DFT results

LAK on r²SCAN geometries gives BAs (F-43m) with Zn on 1.56% of the B sites (5.7×10²⁰ cm⁻³) (periodic array of neutral dopants, at the undoped r2SCAN lattice, no spin-orbit coupling) (remark: the same calculation in HSE06 missed its lab check; the mass is rough, as the band is strongly mixed) a hole conductivity effective mass of 0.385 m0 and an unscreened plasma frequency of 1.43 eV.

HSE06 on r²SCAN geometries predicts that Zn-substituted GaP (F-43m, 3.12% Zn occupancy on the Ga site, 7.7×10²⁰ cm⁻³) (periodic array of neutral dopants, at the undoped r2SCAN lattice, no spin-orbit coupling) (remark: this method missed its lab check) has a hole conductivity effective mass of 0.452 m0 and an unscreened plasma frequency of 1.53 eV.

TASK on r²SCAN geometries predicts that Mg-substituted AlP (F-43m, 3.12% Mg occupancy on the Al site, 7.6×10²⁰ cm⁻³) (periodic array of neutral dopants, at the undoped r2SCAN lattice, no spin-orbit coupling) (remark: the same calculation in HSE06 missed its lab check) has a hole conductivity effective mass of 0.683 m0 and an unscreened plasma frequency of 1.24 eV.

HSE06 on r²SCAN geometries predicts that Be-doped Si (Fd-3m, 3.12 at.% substitutional Be, 1.5×10²¹ cm⁻³) (periodic array of neutral dopants, at the undoped r2SCAN lattice, no spin-orbit coupling) (remark: this method missed its lab check) has a hole conductivity effective mass of 0.427 m0 and an unscreened plasma frequency of 3.16 eV.

TASK on r²SCAN geometries predicts that cubic BN (F-43m) with C on 3.12% of the N sites (2.7×10²¹ cm⁻³) (periodic array of neutral dopants, at the undoped r2SCAN lattice, site symmetry -43m, no spin-orbit coupling) (remark: the same calculation in HSE06 missed its lab check; another form is close in energy, and other methods may prefer it) has a hole conductivity effective mass of 0.743 m0 and an unscreened plasma frequency of 2.22 eV.

r2SCAN meta-GGA gives Mg-doped Ge (Fd-3m, 3.4×10²⁰ cm⁻³, 0.781 at.% substitutional Mg) (periodic array of neutral dopants, at the undoped r2SCAN lattice, no spin-orbit coupling, conduction band edge taken at L) (remark: the same calculation in HSE06 missed its lab check; the band is ill-defined at some k-points; the mass is rough, as the band is strongly mixed) a hole conductivity effective mass of 0.342 m0 and an unscreened plasma frequency of 1.66 eV.

TASK on r²SCAN geometries predicts that Cu-substituted CdTe (F-43m, 3.12% Cu occupancy on the Cd site, 4.5×10²⁰ cm⁻³) (periodic array of neutral dopants, at the undoped r2SCAN+rVV10 lattice, no spin-orbit coupling) (remark: the same calculation in HSE06 missed its lab check; the mass is rough, as the band is strongly mixed) has a hole conductivity effective mass of 0.726 m0 and an unscreened plasma frequency of 0.926 eV.